Calculated properties

A Si dangling bond (backed by two Si and one Ge, a centre of the Pb family) near the interface of SiO2 on Si0.75Ge0.25(001) strained to Si (0.9 Å into the Si0.75Ge0.25 from interface 1, total charge 0, reaction: Si-F + H2O → Si-OH + HF) was studied in r²SCAN+rVV10 + transition-state theory with a kT/h prefactor (remark: one path at one site in one model; the reactants have a lower arrangement; not checked against measurements), where its log10 of the ZPE-corrected forward rate constant in s⁻¹ at 125 °C equals 3.0 and its log10 of the ZPE-corrected forward rate constant in s⁻¹ at 400 °C equals 7.3.
Within HSE06 on r²SCAN geometries, an In atom (bonded to 5 O at 2.04 to 2.27 Å) in amorphous In-Ga-Zn-O (In:Ga:Zn = 1:4:1) (pristine, quenched model 7) (remark: such values missed their lab check, which had only other elements; a learned potential made the glass; the sign means little, as η is near 1) is found to have a C_Q(¹¹⁵In) of -112 MHz.
An O atom (bonded to 3 In and 1 Zn; 3.22 Å from the defect) at an O vacancy (charge 0; the missing O was bonded to 1 In and 3 Zn; nearest metals In at 1.8 Å, Zn at 1.9 Å, Zn at 2.1 Å, Zn at 2.7 Å and Zn at 3.7 Å) in amorphous In-Ga-Zn-O (In:Ga:Zn = 5:1:6) was studied in HSE06 on r²SCAN geometries (remark: such values missed their lab check; a learned potential made the glass), where its ¹⁷O NMR quadrupolar coupling parameter C_Q equals 2.01 MHz.
CH₃CNCH₃ adsorbed on the (010) surface of NiSi with mixed Ni/Si termination (lattice parameters b < a < c) was studied in rev-vdW-DF2 (remark: this method missed its lab check), where its reaction energy to form it from the gases CH₄, NH₃ and H₂ equals 1.69 eV.